{"formula": "H in W–200 ppm Hf at 280 °C and +0.8 GPa", "xc": "GGA-PBE", "remark": "positive pressure is hydrostatic tension", "E_mig [eV]": 0.158, "trap binding energy (EB) [eV]": 0.239}
{"formula": "H in Cu–1000 ppm Ti at 136 °C and +1.5 GPa", "xc": "VASP (PBEsol)", "remark": "positive pressure is hydrostatic tension", "E_mig [eV]": 0.399, "trap binding energy (EB) [eV]": 0.0902, "log10 of the apparent diffusion coefficient in m²/s": -11.28}
{"formula": "H in Mo with 10 ppm Ti at 250 °C", "xc": "GGA-PBE", "E_mig [eV]": 0.119, "trap binding energy (EB) [eV]": 0.206}
{"formula": "H in Rh–10 ppm Ir at 135 °C and +1 GPa", "xc": "VASP (PBEsol)", "remark": "positive pressure is hydrostatic tension", "E_mig [eV]": 0.547, "trap binding energy (EB) [eV]": -0.00733, "log10 of the apparent diffusion coefficient in m²/s": -13.06, "log10 KS,eff (KS,eff in mol m⁻³ Pa^−½)": -1.16}
{"formula": "H in Ir with 10000 ppm Ru at 480 °C and +0.75 GPa", "xc": "GGA-PBE", "remark": "positive pressure is hydrostatic tension", "E_mig [eV]": 0.447, "trap binding energy (EB) [eV]": 0.0774}
{"formula": "H in vacancy-containing W (c_vac = 11 ppm, T = 480 °C)", "xc": "GGA-PBE", "E_mig [eV]": 0.159, "trap binding energy (EB) [eV]": 1.29}
{"formula": "H in Pd–200 ppm Y at 25 °C and +0.6 GPa", "xc": "Our DFT code (LDA)", "remark": "positive pressure is hydrostatic tension", "E_mig [eV]": 0.318, "trap binding energy (EB) [eV]": 0.0407, "log10 KS,eff (KS,eff in mol m⁻³ Pa^−½)": 7.19, "log10 of the permeability in mol m⁻¹ s⁻¹ Pa^(−1/2)": -4.662}
{"formula": "dissolved hydrogen in aluminum containing 2000 parts per million yttrium at 150 °C", "xc": "GGA-PBE", "E_mig [eV]": 0.152, "trap binding energy (EB) [eV]": 0.236}
{"formula": "H in vacancy-containing Cu (c_vac = 1000 ppm, T = 425 °C)", "xc": "VASP (PBEsol)", "E_mig [eV]": 0.410, "trap binding energy (EB) [eV]": 0.283, "log10 of the apparent diffusion coefficient in m²/s": -9.527, "log10 of the permeability in mol m⁻¹ s⁻¹ Pa^(−1/2)": -11.78}
{"formula": "H in Rh–2 ppm Pt at 135 °C and +1.5 GPa", "xc": "GGA-PBE", "remark": "positive pressure is hydrostatic tension", "E_mig [eV]": 0.468, "trap binding energy (EB) [eV]": 0.000453}
{"formula": "dissolved hydrogen in rhodium containing 2 parts per million palladium at 150 °C", "xc": "VASP (PBEsol)", "E_mig [eV]": 0.554, "trap binding energy (EB) [eV]": 0.0377, "log10 of the apparent diffusion coefficient in m²/s": -12.91, "log10 of the permeability in mol m⁻¹ s⁻¹ Pa^(−1/2)": -14.24}
{"formula": "H in vacancy-containing Pd (c_vac = 8 ppm) subjected to +1.2 GPa at 135 °C", "xc": "GGA-PBE", "remark": "positive pressure is hydrostatic tension", "E_mig [eV]": 0.241, "trap binding energy (EB) [eV]": 0.146}